First-principles data

[PBEsol+DMFT at 600 K] MgV3Si2O8 [R-3m], double counting: following, bands: pbesol, kelvin: 600: share of one kind of magnetic ion in the states at the poorer edge of the gap by DMFT = 86 %
[r2SCAN+DMFT at 600 K] ZnMo2O4 [Fd-3m], double counting: following, bands: r2scan, kelvin: 600: share of one kind of magnetic ion in the states at the poorer edge of the gap by DMFT = 0.00 %
[PBEsol+DMFT at 600 K] V3(BO3)2 [Pnnm], double counting: following, bands: pbesol, kelvin: 600: share of one kind of magnetic ion in the states at the poorer edge of the gap by DMFT = 55 %
[PBEsol+DMFT at 600 K] KMnO2 [Cmcm], double counting: following, bands: pbesol, kelvin: 600: share of one kind of magnetic ion in the states at the poorer edge of the gap by DMFT = 59 %
[PBEsol+DMFT at 600 K] Mg2TiO3 [Immm], double counting: following, bands: pbesol, kelvin: 600: share of one kind of magnetic ion in the states at the poorer edge of the gap by DMFT = 0.00 %
[r2SCAN+DMFT at 600 K] NiSiBO4 [I-4], double counting: following, bands: r2scan, kelvin: 600: share of one kind of magnetic ion in the states at the poorer edge of the gap by DMFT = 80 %